First-principles data

## aqueous [VO(C6H5O2)(OH)(H2O)2]⁺, distorted octahedral, singlet, ligand bound by 1 phenolic O and 1 phenolic OH, protonated at coordinated phenolic O; ligand, in any protonation state: catecholate
B3LYP-D4/C-PCM with no outer waters results
bond length from V to the ligand's phenolic O: 1.812 Å
bond length from V to the ligand's phenolic OH: 2.363 Å
vanadium–oxo bond distance: 1.568 Å
V–O(hydroxide) bond distance: 1.795 Å
d_min(V–OH2): 2.076 Å
V–H2O bond length (max): 2.112 Å

## [VO2(C6H5O2)(OH)]⁻(aq), tetrahedral, singlet, ligand bound by 1 phenolic O, protonated at phenolic O; ligand, in any protonation state: catecholate
B3LYP-D4/C-PCM with no outer waters results
bond length from V to the ligand's phenolic O: 1.842 Å
vanadium–oxo bond distance: 1.628 Å
V–O(hydroxide) bond distance: 1.824 Å